Within r²SCAN shifted to the HSE06 gap, orthorhombic BTO (space group C2221) is found to have an onset of direct absorption at 1 per μm of 4.00 eV, a theoretical onset above band gap of 0.40 eV, an onset of direct absorption at 10 per μm of 4.33 eV, a direct absorption at 589 nm of 0.00 per μm and an efficiency of an ideal solar cell 0.5 μm thick by direct absorption of 0.1 %.
Within r²SCAN shifted to the HSE06 gap, InNb3O9 (space group P21) is found to have an onset of direct absorption at 1 per μm of 4.61 eV, a theoretical onset above band gap of 0.32 eV, an onset of direct absorption at 10 per μm of 4.77 eV, a direct absorption at 589 nm of 0.00 per μm and an efficiency of an ideal solar cell 0.5 μm thick by direct absorption of 0.0 %.
AcIO5 (space group C2/c) was studied in r²SCAN shifted to the HSE06 gap, where its onset of direct absorption at 1 per μm equals 3.97 eV, its theoretical onset above band gap equals 0.83 eV, its onset of direct absorption at 10 per μm equals 4.62 eV, its direct absorption at 589 nm equals 0.00 per μm and its efficiency of an ideal solar cell 0.5 μm thick by direct absorption equals 0.2 %.
Within r²SCAN shifted to the HSE06 gap, rhombohedral lithium nitrate (space group R-3c) is found to have an onset of direct absorption at 1 per μm of 5.73 eV, a theoretical onset above band gap of 0.54 eV, an onset of direct absorption at 10 per μm of 6.21 eV, a direct absorption at 589 nm of 0.00 per μm and an efficiency of an ideal solar cell 0.5 μm thick by direct absorption of 0.0 %.